When the aqueous cleavage of the Si-H bond of Si(SiH3)3-H (a cluster model of silicon) by F⁻ (4 further explicit waters, etchant at 1 mol/L, associative path) is calculated with ωB97M-V/SMD//B3LYP-D4 (remark: this method missed its lab check; the change with temperature is unreliable), the Gibbs energy barrier at 80 °C (largest rise from the reactants or any minimum reached first) is 129.8 kJ/mol and the log10 of the Eyring rate per bond in s⁻¹ (80 °C, 1 mol/L of etchant) is -6.3. When the aqueous oxidation of the Si-Ge bond of SiH2-Ge on an edge of a ten-atom cage cut from silicon and capped with H, as on a (100) face, with Si elsewhere (a cluster model of SiGe) by HO2⁻ (3 further explicit waters, etchant at 1 mol/L, multistep oxidation) is calculated with ωB97M-V/SMD//B3LYP-D4 (remark: this method missed its lab check; the change with temperature is unreliable; ωB97M-V's barriers for Ge and SiGe are far above those from measured etch rates), the Gibbs energy barrier at 80 °C (largest rise from the reactants or any minimum reached first) is 55.7 kJ/mol and the log10 of the Eyring rate per bond in s⁻¹ (80 °C, 1 mol/L of etchant) is 4.6. When the aqueous cleavage of the Si-O bond of Si(CH2CH2CF3)(CH3)2-OSiH3 (a cluster model of a silylated oxide or low-k film) by water (3 further explicit waters, in pure water, associative path) is calculated with ωB97M-V/SMD//B3LYP-D4 (remark: this method missed its lab check; the change with temperature is unreliable), the Gibbs energy barrier at 80 °C (largest rise from the reactants or any minimum reached first) is 156.3 kJ/mol, the log10 of the Eyring rate per bond in s⁻¹ (80 °C, in pure water) is -10.2, the Gibbs energy barrier at 160 °C (largest rise from the reactants or any minimum reached first) is 171.1 kJ/mol and the log10 of the Eyring rate per bond in s⁻¹ (160 °C, in pure water) is -7.7. When the attack of OH⁻, accompanied by N(CH3)4⁺, that cleaves the Si–O bond of Si(OSiH3)3-OSiH3 (a molecular model of SiO2) in water (3 further explicit waters, etchant at 1 mol/L, its parts already together, associative path) is calculated with ωB97M-V/SMD//B3LYP-D4 (remark: this method missed its lab check; the change with temperature is unreliable), the Gibbs energy barrier at 80 °C (largest rise from the reactants or any minimum reached first) is 62.7 kJ/mol and the log10 of the Eyring rate per bond in s⁻¹ (80 °C, 1 mol/L of preassociated etchant) is 3.6. When the hydrolysis of the Si-Si bond in Si(SiH3)(OH)2-SiH3 (a cluster model of silicon) in aqueous solution (no further explicit waters, etchant at 1 mol/L, direct path with no adduct) is calculated with ωB97M-V/SMD//B3LYP-D4 (remark: this method missed its lab check; the change with temperature is unreliable), the Gibbs energy barrier at 80 °C (largest rise from the reactants or any minimum reached first) is 140.1 kJ/mol, the log10 of the Eyring rate per bond in s⁻¹ (80 °C, in pure water) is -7.9, the Gibbs energy barrier at 160 °C (largest rise from the reactants or any minimum reached first) is 147.7 kJ/mol and the log10 of the Eyring rate per bond in s⁻¹ (160 °C, in pure water) is -4.9. We ran ωB97M-V/SMD//B3LYP-D4 on the aqueous oxidation of the Si-Si bond of SiH(SiH3)F-SiH3 (a cluster model of silicon) by H2O2 with HF (3 further explicit waters, etchant at 1 mol/L, its parts already together, multistep oxidation) (remark: this method missed its lab check; the change with temperature is unreliable) and found that its Gibbs energy barrier at 80 °C (largest rise from the reactants or any minimum reached first) is 91.1 kJ/mol and its log10 of the Eyring rate per bond in s⁻¹ (80 °C, 1 mol/L of preassociated etchant) is -0.6. When aqueous-phase Sn–O bond scission in the SnO2 cluster model Sn(OH)3-OSn(OH)3 by HO2⁻ without O–O cleavage in the anion (3 further explicit waters, etchant at 1 mol/L, a path on which the metal first binds the new group) is calculated with ωB97M-V/SMD//B3LYP-D4 (remark: this method missed its lab check; the change with temperature is unreliable; rough, as its top isn't a saddle; the metal has fewer neighbors than in many solids, so may react far more easily than its film; the metal may hold too few waters; ωB97M-V's barriers on metals are below measured ones; forms with a further bridge, which can be much lower, were left out), the Gibbs energy barrier at 80 °C (largest rise from the reactants or any minimum reached first) is 45.2 kJ/mol and the log10 of the Eyring rate per bond in s⁻¹ (80 °C, 1 mol/L of etchant) is 6.2. We ran ωB97M-V/SMD//B3LYP-D4 on OH⁻-induced splitting of Si(OSiH3)(OH)2-OSiH3 (SiO2 model cluster) at its Si–O bond under aqueous conditions (2 further explicit waters, etchant at 1 mol/L, associative path) (remark: this method missed its lab check; the change with temperature is unreliable) and found that its Gibbs energy barrier at 80 °C (largest rise from the reactants or any minimum reached first) is 54.9 kJ/mol and its log10 of the Eyring rate per bond in s⁻¹ (80 °C, 1 mol/L of etchant) is 4.7. We ran ωB97M-V/SMD//B3LYP-D4 on the aqueous cleavage of the Si-Si bond of SiF-Si at a corner of a ten-atom cage cut from silicon and capped with H, as on a (111) face (a cluster model of silicon) by HF with H3O⁺ (3 further explicit waters, etchant at 1 mol/L, its parts already together, associative path) (remark: this method missed its lab check; the change with temperature is unreliable) and found that its Gibbs energy barrier at 80 °C (largest rise from the reactants or any minimum reached first) is 131.0 kJ/mol and its log10 of the Eyring rate per bond in s⁻¹ (80 °C, 1 mol/L of preassociated etchant) is -6.5. We ran ωB97M-V/SMD//B3LYP-D4 on hydrolytic Si–N scission mediated by aqueous NH3 in a Si(NHSiH3)(OH)2-NHSiH3 cluster representing silicon nitride (3 further explicit waters, etchant at 1 mol/L, associative path) (remark: this method missed its lab check; the change with temperature is unreliable; ωB97M-V's Si-N barriers are far below those from measured etch rates) and found that its Gibbs energy barrier at 80 °C (largest rise from the reactants or any minimum reached first) is 81.9 kJ/mol and its log10 of the Eyring rate per bond in s⁻¹ (80 °C, 1 mol/L of etchant) is 0.7. We ran ωB97M-V/SMD//B3LYP-D4 on the aqueous Si-Si cleavage reaction between HF and the SiH(SiH3)2-SiH3 cluster model of silicon (2 further explicit waters, etchant at 1 mol/L, direct path with no adduct) (remark: this method missed its lab check; the change with temperature is unreliable) and found that its Gibbs energy barrier at 80 °C (largest rise from the reactants or any minimum reached first) is 144.0 kJ/mol and its log10 of the Eyring rate per bond in s⁻¹ (80 °C, 1 mol/L of etchant) is -8.4. When the aqueous oxidation of the Ge-Si bond of GeH(SiH3)(OH)-SiH3 (a cluster model of SiGe) by ClO⁻ (3 further explicit waters, etchant at 1 mol/L, multistep oxidation) is calculated with ωB97M-V/SMD//B3LYP-D4 (remark: this method missed its lab check; the change with temperature is unreliable; only the oxidant's O transfer was searched, and its Cl transfer may be much faster; ωB97M-V's barriers for Ge and SiGe are far above those from measured etch rates), the Gibbs energy barrier at 80 °C (largest rise from the reactants or any minimum reached first) is 56.3 kJ/mol and the log10 of the Eyring rate per bond in s⁻¹ (80 °C, 1 mol/L of etchant) is 4.5. When aqueous-phase Si–Br bond breaking by F⁻ attack on a Si(SiH3)3–Br cluster representing silicon after halogen etching (4 further explicit waters, etchant at 1 mol/L, associative path) is calculated with ωB97M-V/SMD//B3LYP-D4 (remark: this method missed its lab check; the change with temperature is unreliable; rough, as its top isn't a saddle), the Gibbs energy barrier at 80 °C (largest rise from the reactants or any minimum reached first) is 31.5 kJ/mol and the log10 of the Eyring rate per bond in s⁻¹ (80 °C, 1 mol/L of etchant) is 8.2.